DFT results

Nb2AsP [Imm2], (100) slab, 6.8 Å film / revPBE / near-Fermi-level density of states (DOS, window half-width ≈ 0.2 eV): 0.663 states/eV per atom
TiGeSi [Fdd2], (010) slab, 10.8 Å film / MS2 / near-Fermi-level density of states (DOS, window half-width ≈ 0.2 eV): 0.622 states/eV per atom
YSc [P-6m2], (11-20) slab, 10.3 Å film / PBE / near-Fermi-level density of states (DOS, window half-width ≈ 0.2 eV): 1.980 states/eV per atom
TaSnTe4 [P2/m], sheet, 1 layer / revPBE (remark: doubtful: the k-mesh, or the interpolation on it, may be too coarse) / near-Fermi-level density of states (DOS, window half-width ≈ 0.2 eV): 0.253 states/eV per atom
Si3Ge [Cc] / PBE (remark: doubtful) / near-Fermi-level density of states (DOS, window half-width ≈ 0.2 eV): 0.107 states/eV per atom
PtPdNi2Si2 [P3m1], (11-20) surface, 3.9 Å film / LDA / near-Fermi-level density of states (DOS, window half-width ≈ 0.2 eV): 0.679 states/eV per atom
PdAuSn6Bi2 [P2], (001) slab, 5.9 Å film / PBEsol (remark: doubtful) / near-Fermi-level density of states (DOS, window half-width ≈ 0.2 eV): 0.529 states/eV per atom
NaMnP [P4/nmm], (100) slab, 7.5 Å film / PBE / near-Fermi-level density of states (DOS, window half-width ≈ 0.2 eV): 0.648 states/eV per atom / spin polarisation of the electronic states near the Fermi level: -43.79 % / largest atomic spin magnetic moment: 2.814 μ_B
epsilon-Cu3Sn [Pmmn], (100) slab, 4.2 Å film / PW91 / near-Fermi-level density of states (DOS, window half-width ≈ 0.2 eV): 0.496 states/eV per atom
Co [Fm-3m], (001) surface, 12.1 Å film / PBEsol / near-Fermi-level density of states (DOS, window half-width ≈ 0.2 eV): 1.159 states/eV per atom / spin polarisation of the electronic states near the Fermi level: -74.53 % / largest atomic spin magnetic moment: 1.812 μ_B
TaN, (10-10) film, about 8 Å thick, with V for the outermost Ta / PBE / near-Fermi-level density of states (DOS, window half-width ≈ 0.2 eV): 0.617 states/eV per atom / spin polarisation of the electronic states near the Fermi level: 51.86 % / largest atomic spin magnetic moment: 1.203 μ_B
MgAg2Cd [Fm-3m] / LDA / near-Fermi-level density of states (DOS, window half-width ≈ 0.2 eV): 0.252 states/eV per atom / average electron speed at the Fermi level: 14.12 10⁵ m/s
CsCl-type BeNi / r2SCAN / near-Fermi-level density of states (DOS, window half-width ≈ 0.2 eV): 0.467 states/eV per atom / average electron speed at the Fermi level: 4.329 10⁵ m/s
InGaTe2 [R-3m] / PBEsol / near-Fermi-level density of states (DOS, window half-width ≈ 0.2 eV): 0.418 states/eV per atom / average electron speed at the Fermi level: 9.346 10⁵ m/s
ZrSi2 (zirconium disilicide) [Fddd], (001) slab, 8.9 Å film / PBEsol / near-Fermi-level density of states (DOS, window half-width ≈ 0.2 eV): 0.564 states/eV per atom
MgAl, (11-20) thin film, about 9 Å thick ({110} on the underlying cubic axes), with In for the outermost Mg / PBE (remark: doubtful) / near-Fermi-level density of states (DOS, window half-width ≈ 0.2 eV): 0.353 states/eV per atom